Simulation summary

compound	symmetry	system	theory	remark	result
cubic Al3Lu	Pm-3m	Al vacancy adjacent to O in an interstitial position, in a hole beside the vacant site	RPBE	not checked against measurements	formation energy above that of the most favorable O site, at the Al-rich extreme where the formation energy of a native defect falls to zero 1.51 eV; formation energy above that of the most favorable O site, at the Lu-rich extreme where the formation energy of a native defect falls to zero 0.48 eV; formation energy above that of the most favorable O site, for chemical potentials at the middle of their allowed range 0.90 eV
orthorhombic Ni2Si	Pnma	Si vacancy adjacent to O in an interstitial position	PBEsol	not checked against measurements	formation energy above that of the most favorable O site, at the Ni-rich extreme where the formation energy of a native defect falls to zero 0.00 eV; formation energy above that of the most favorable O site, at the Si-rich extreme where the formation energy of a native defect falls to zero 2.90 eV; formation energy above that of the most favorable O site, for chemical potentials at the middle of their allowed range 1.27 eV
ZrAl	Cmcm	interstitial O next to a vacancy of Zr	PBEsol	not checked against measurements; a lower pair with a displaced host atom isn't counted; only metastable, as the same atoms are lower as a pair	formation energy above that of the most favorable O site, at the Zr-rich extreme where the formation energy of a native defect falls to zero 3.55 eV; formation energy above that of the most favorable O site, at the Al-rich extreme where the formation energy of a native defect falls to zero 2.41 eV; formation energy above that of the most favorable O site, for chemical potentials at the middle of their allowed range 2.98 eV
cubic Al2Lu	Fd-3m	Al vacancy adjacent to O in an interstitial position	PBEsol	not checked against measurements	formation energy above that of the most favorable O site, at the Al-rich extreme where the formation energy of a native defect falls to zero 1.81 eV; formation energy above that of the most favorable O site, at the Lu-rich extreme where the formation energy of a native defect falls to zero 0.79 eV; formation energy above that of the most favorable O site, for chemical potentials at the middle of their allowed range 1.30 eV
rhombohedral CaSi2	R-3m	Si vacancy adjacent to O in an interstitial position, 6c-site Si vacancy, first neighbor Si at 2.38 Å	r2SCAN	not checked against measurements	formation energy above that of the most favorable O site, at the Ca-rich extreme where the formation energy of a native defect falls to zero 0.13 eV; formation energy above that of the most favorable O site, at the Si-rich extreme where the formation energy of a native defect falls to zero 1.53 eV; formation energy above that of the most favorable O site, for chemical potentials at the middle of their allowed range 0.83 eV
orthorhombic Al3Ni	Pnma	Al vacancy adjacent to O in an interstitial position, Al vacancy at Wyckoff 8d	PBEsol	not checked against measurements; a lower pair with a displaced host atom isn't counted; only metastable, as the same atoms are lower as a pair	formation energy above that of the most favorable O site, at the Al-rich extreme where the formation energy of a native defect falls to zero 2.61 eV; formation energy above that of the most favorable O site, at the Ni-rich extreme where the formation energy of a native defect falls to zero 1.21 eV; formation energy above that of the most favorable O site, for chemical potentials at the middle of their allowed range 1.52 eV